First-principles data

According to r2SCAN + spin-orbit coupling, MgIn3 intermetallic (space group Pm-3m) (remark: not checked against measurements) has a Fermi surface area (both spin channels included) of 31.2 Å⁻², an average carrier speed at the Fermi level of 15.1 ×10⁵ m/s and a N(E_F) of 0.323 states/(eV atom).

According to TASK, Heusler SnNi2Mg (remark: not checked against measurements) has a Fermi surface area (both spin channels included) of 37.1 Å⁻², an average carrier speed at the Fermi level of 7.47 ×10⁵ m/s and a N(E_F) of 0.452 states/(eV atom).

At the DFT-r2SCAN level, C40 TaSi2 (remark: not checked against measurements) shows a Fermi surface area (both spin channels included) of 15.5 Å⁻², an average carrier speed at the Fermi level of 5.40 ×10⁵ m/s and a N(E_F) of 0.304 states/(eV atom).

At the RPBE level, LiPt7 intermetallic (space group Fm-3m) (remark: not checked against measurements) shows a Fermi surface area (both spin channels included) of 55.9 Å⁻², an average carrier speed at the Fermi level of 4.86 ×10⁵ m/s and a N(E_F) of 1.31 states/(eV atom).

At the DFT-r2SCAN level, calcium nickel germanide (CaNi2Ge2) (space group I4/mmm) (remark: not checked against measurements) shows a Fermi surface area (both spin channels included) of 31.2 Å⁻², an average carrier speed at the Fermi level of 5.71 ×10⁵ m/s and a N(E_F) of 0.582 states/(eV atom).

At the LAK level, lutetium ruthenium boride (LuRu3B2) (space group P6/mmm) (remark: not checked against measurements; the lattice has imaginary phonons at 295 K in one or more functionals) shows a Fermi surface area (both spin channels included) of 27.3 Å⁻², an average carrier speed at the Fermi level of 4.54 ×10⁵ m/s and a N(E_F) of 0.597 states/(eV atom).

At the DFT-PBEsol level, Ni2Ga3 intermetallic (space group P-3m1) (remark: not checked against measurements) shows a Fermi surface area (both spin channels included) of 23.8 Å⁻², an average carrier speed at the Fermi level of 7.91 ×10⁵ m/s and a N(E_F) of 0.287 states/(eV atom).

According to RPBE, Li2RhGa intermetallic (space group F-43m) (remark: not checked against measurements) has a Fermi surface area (both spin channels included) of 30.6 Å⁻², an average carrier speed at the Fermi level of 7.95 ×10⁵ m/s and a N(E_F) of 0.342 states/(eV atom).

According to LAK, yttrium cobalt silicide (YCo2Si2) (space group I4/mmm) (remark: not checked against measurements) has a Fermi surface area (both spin channels included) of 19.1 Å⁻², an average carrier speed at the Fermi level of 5.73 ×10⁵ m/s and a N(E_F) of 0.315 states/(eV atom).

According to DFT-HSE06, yttrium nickel silicide (YNi4Si) (space group Cmmm) (with b the longer of the a and b axes) (remark: not checked against measurements; this method has a lower state, which isn't used) has a Fermi surface area (both spin channels included) of 25.7 Å⁻², an average carrier speed at the Fermi level of 6.07 ×10⁵ m/s and a N(E_F) of 0.393 states/(eV atom).

According to DFT-HSE06, V3PN (space group Cmcm) (remark: not checked against measurements; this method has a lower state, which isn't used) has a Fermi surface area (both spin channels included) of 21.6 Å⁻², an average carrier speed at the Fermi level of 4.28 ×10⁵ m/s and a N(E_F) of 0.371 states/(eV atom).

At the DFT-r2SCAN level, Heusler Pd2HfAl (space group Fm-3m) (remark: not checked against measurements; the lattice has imaginary phonons at 295 K in one or more functionals) shows a Fermi surface area (both spin channels included) of 27.4 Å⁻², an average carrier speed at the Fermi level of 5.42 ×10⁵ m/s and a N(E_F) of 0.542 states/(eV atom).

At the DFT-PBEsol level, L10 ZnPd (space group P4/mmm) (remark: not checked against measurements) shows a Fermi surface area (both spin channels included) of 28.2 Å⁻², an average carrier speed at the Fermi level of 11.8 ×10⁵ m/s and a N(E_F) of 0.209 states/(eV atom).

According to DFT-r2SCAN, Al3Ir (space group P63/mmc) (remark: not checked against measurements; the lattice has imaginary phonons at 295 K in one or more functionals) has a Fermi surface area (both spin channels included) of 11.1 Å⁻², an average carrier speed at the Fermi level of 6.62 ×10⁵ m/s and a N(E_F) of 0.226 states/(eV atom).

According to DFT-r2SCAN, CrB-type VB (space group Cmcm) (remark: not checked against measurements) has a Fermi surface area (both spin channels included) of 22.9 Å⁻², an average carrier speed at the Fermi level of 4.68 ×10⁵ m/s and a N(E_F) of 0.285 states/(eV atom).

At the DFT-HSE06 level, PdBi (space group P63/mmc) (remark: not checked against measurements) shows a Fermi surface area (both spin channels included) of 29.4 Å⁻², an average carrier speed at the Fermi level of 12.1 ×10⁵ m/s and a N(E_F) of 0.353 states/(eV atom).

According to TASK, CaCu5-type Cu5Y (remark: not checked against measurements) has a Fermi surface area (both spin channels included) of 31.6 Å⁻², an average carrier speed at the Fermi level of 7.97 ×10⁵ m/s and a N(E_F) of 0.380 states/(eV atom).

According to LAK, Li2AgIn intermetallic (space group F-43m) (remark: not checked against measurements) has a Fermi surface area (both spin channels included) of 31.6 Å⁻², an average carrier speed at the Fermi level of 11.7 ×10⁵ m/s and a N(E_F) of 0.303 states/(eV atom).

According to DFT-PBEsol, strontium silver silicide (SrAg2Si2) (space group I4/mmm) (remark: not checked against measurements) has a Fermi surface area (both spin channels included) of 20.2 Å⁻², an average carrier speed at the Fermi level of 8.87 ×10⁵ m/s and a N(E_F) of 0.280 states/(eV atom).

According to DFT-PBEsol, SnTi2C MAX phase (remark: not checked against measurements) has a Fermi surface area (both spin channels included) of 23.2 Å⁻², an average carrier speed at the Fermi level of 5.47 ×10⁵ m/s and a N(E_F) of 0.431 states/(eV atom).

At the DFT-PBEsol level, Au2ScAl (space group Fm-3m) (remark: not checked against measurements; the lattice has imaginary phonons at 295 K in one or more functionals) shows a Fermi surface area (both spin channels included) of 30.1 Å⁻², an average carrier speed at the Fermi level of 7.84 ×10⁵ m/s and a N(E_F) of 0.482 states/(eV atom).

At the LAK level, D022 Pd3Ta (space group I4/mmm) (remark: not checked against measurements) shows a Fermi surface area (both spin channels included) of 20.6 Å⁻², an average carrier speed at the Fermi level of 6.46 ×10⁵ m/s and a N(E_F) of 0.327 states/(eV atom).

At the DFT-PBEsol level, rock-salt TaC (space group Fm-3m) (remark: not checked against measurements) shows a Fermi surface area (both spin channels included) of 44.1 Å⁻², an average carrier speed at the Fermi level of 9.76 ×10⁵ m/s and a N(E_F) of 0.309 states/(eV atom).

According to DFT-r2SCAN, tantalum silicide (Ta2Si) (space group I4/mcm) (remark: not checked against measurements) has a Fermi surface area (both spin channels included) of 18.4 Å⁻², an average carrier speed at the Fermi level of 4.49 ×10⁵ m/s and a N(E_F) of 0.475 states/(eV atom).

According to DFT-PBEsol, CsCl-type ReTi (remark: not checked against measurements) has a Fermi surface area (both spin channels included) of 49.5 Å⁻², an average carrier speed at the Fermi level of 7.93 ×10⁵ m/s and a N(E_F) of 0.651 states/(eV atom).

According to LAK, AuCu3-type YSn3 (space group Pm-3m) (remark: not checked against measurements) has a Fermi surface area (both spin channels included) of 34.1 Å⁻², an average carrier speed at the Fermi level of 11.4 ×10⁵ m/s and a N(E_F) of 0.535 states/(eV atom).

According to DFT-r2SCAN, CaCu5-type Cu5La (remark: not checked against measurements) has a Fermi surface area (both spin channels included) of 30.3 Å⁻², an average carrier speed at the Fermi level of 5.45 ×10⁵ m/s and a N(E_F) of 0.631 states/(eV atom).

According to LAK, CrB-type AlZr (remark: not checked against measurements) has a Fermi surface area (both spin channels included) of 23.4 Å⁻², an average carrier speed at the Fermi level of 5.56 ×10⁵ m/s and a N(E_F) of 0.556 states/(eV atom).

At the DFT-PBEsol level, half-Heusler NiMgSb (space group F-43m) (remark: not checked against measurements) shows a Fermi surface area (both spin channels included) of 29.7 Å⁻², an average carrier speed at the Fermi level of 7.37 ×10⁵ m/s and a N(E_F) of 0.475 states/(eV atom).

According to RPBE, half-Heusler PdMgSb (remark: not checked against measurements) has a Fermi surface area (both spin channels included) of 25.6 Å⁻², an average carrier speed at the Fermi level of 8.42 ×10⁵ m/s and a N(E_F) of 0.439 states/(eV atom).

At the RPBE level, CrB-type CaSi (space group Cmcm) (remark: not checked against measurements) shows a Fermi surface area (both spin channels included) of 11.2 Å⁻², an average carrier speed at the Fermi level of 4.53 ×10⁵ m/s and a N(E_F) of 0.431 states/(eV atom).

At the DFT-HSE06 level, tetragonal Ni3Ta (remark: not checked against measurements) shows a Fermi surface area (both spin channels included) of 22.8 Å⁻², an average carrier speed at the Fermi level of 6.86 ×10⁵ m/s and a N(E_F) of 0.271 states/(eV atom).